According to HSE06+D3, F [#69] (1 GPa) has a ρ_calc of 2.205 g/cm3. Experiment gives F2 (solid) at ambient pressure a density of 1.9 g/cm³.

According to r2SCAN, ZrHfCSe [#187] has a ρ_calc of 9.254 g/cm3, a mean nearest-neighbor separation of 2.431 angstrom, a length of lattice vector a of 3.458 angstrom, a lattice parameter c of 12.50 angstrom and a mean Se-site bond distance (CN = 6) of 2.782 angstrom.

According to r2SCAN, HfGe [P63/mmc] (started as wurtzite) has a ρ_calc of 8.523 g/cm3, a mean nearest-neighbor separation of 2.655 angstrom, a length of lattice vector a of 4.613 angstrom, a lattice parameter c of 5.309 angstrom and a minimum Hf–neighbor distance d_min of 2.655 angstrom.

At the r2SCAN level, Al₃Cu₃Ag₂ [#155] shows a ρ_calc of 7.049 g/cm3, a mean nearest-neighbor separation of 2.495 angstrom, a length of lattice vector a of 6.697 angstrom, a lattice parameter c of 8.866 angstrom and a mean Cu-site bond distance (CN = 14) of 2.822 angstrom.

At the r2SCAN level, Pd₃Ru₃Ge₂Si [#38] shows a ρ_calc of 10.16 g/cm3, a mean nearest-neighbor separation of 2.419 angstrom, a length of lattice vector a of 3.779 angstrom, a lattice parameter b of 11.36 angstrom, a lattice parameter c of 6.060 angstrom and a mean first-shell distance ⟨R⟩ for the Ru site of 2.723 angstrom.

At the PBEsol level, TaC [#63] shows a ρ_calc of 13.40 g/cm3, a mean nearest-neighbor separation of 2.179 angstrom, a length of lattice vector a of 3.097 angstrom, a lattice parameter b of 10.08 angstrom, a lattice parameter c of 3.064 angstrom and a mean C-site bond distance (CN = 2) of 2.179 angstrom. Experimentally, TaC (face-centred cubic, Fm-3m) has a density of 14.3 g/cm³.

At the PBEsol level, VMoSi2C4 [P3m1] shows a ρ_calc of 4.727 g/cm3, a mean nearest-neighbor separation of 1.900 angstrom, a length of lattice vector a of 3.093 angstrom, a lattice parameter c of 10.65 angstrom and a mean V-site bond distance (CN = 4) of 1.922 angstrom.

According to r2SCAN, MgCaC₂N₄ [#10] has a ρ_calc of 2.387 g/cm3, a mean nearest-neighbor separation of 1.496 angstrom, a mean separation ⟨d⟩ between magnesium and its 6 closest neighbors of 2.245 angstrom and a mean separation ⟨d⟩ between calcium and its 6 closest neighbors of 2.419 angstrom.

According to r2SCAN, ordered Al₀.₅Ga₁.₅STe₂ [#1] has a ρ_calc of 4.586 g/cm3, a mean nearest-neighbor separation of 2.390 angstrom, a length of lattice vector a of 7.010 angstrom, a lattice parameter b of 7.012 angstrom, a lattice parameter c of 7.203 angstrom and an average Al nearest-neighbor distance of 2.199 angstrom.

According to r2SCAN, HgSrKAs [#216] has a ρ_calc of 5.633 g/cm3, a mean nearest-neighbor separation of 3.377 angstrom, a length of lattice vector a of 7.799 angstrom and a mean As-site bond distance (CN = 8) of 3.377 angstrom.

According to r2SCAN, VCr3 [Immm] has a ρ_calc of 7.336 g/cm3, a mean nearest-neighbor separation of 2.476 angstrom and a mean separation ⟨d⟩ between chromium and its 8 closest neighbors of 2.478 angstrom.

At the PBEsol level, ZnBr3 [C2] shows a ρ_calc of 3.876 g/cm3, a mean nearest-neighbor separation of 2.425 angstrom, a length of lattice vector a of 11.72 angstrom, a lattice parameter b of 5.827 angstrom, a conventional-cell β of 122.3 deg and a mean Zn-site bond distance (CN = 4) of 2.409 angstrom.

According to PBEsol, ordered Ba₀.₅Sr₀.₅Bi₅ [#12] has a ρ_calc of 9.780 g/cm3, a mean nearest-neighbor separation of 3.223 angstrom, a length of lattice vector a of 8.666 angstrom, a lattice parameter b of 11.10 angstrom, a lattice parameter c of 8.601 angstrom and a conventional-cell β of 108.2 deg.

According to r2SCAN, Nb₆C₃N₂ [#12] has a ρ_calc of 7.845 g/cm3, a mean nearest-neighbor separation of 2.158 angstrom, a length of lattice vector a of 5.454 angstrom, a lattice parameter b of 9.484 angstrom, a lattice parameter c of 5.411 angstrom and a conventional-cell β of 109.9 deg.

At the r2SCAN level, ordered Zn₂PbSe₂Te₀.₅S₀.₅ [#8] shows a ρ_calc of 5.709 g/cm3, a mean nearest-neighbor separation of 2.493 angstrom, a length of lattice vector a of 15.19 angstrom, a lattice parameter b of 4.025 angstrom, a lattice parameter c of 12.20 angstrom and a conventional-cell β of 116.1 deg.

According to r2SCAN, GaIn₂Zr [#123] has a ρ_calc of 7.843 g/cm3, a mean nearest-neighbor separation of 2.968 angstrom, a length of lattice vector a of 4.197 angstrom, a lattice parameter c of 4.693 angstrom and a mean In-site bond distance (CN = 12) of 3.088 angstrom.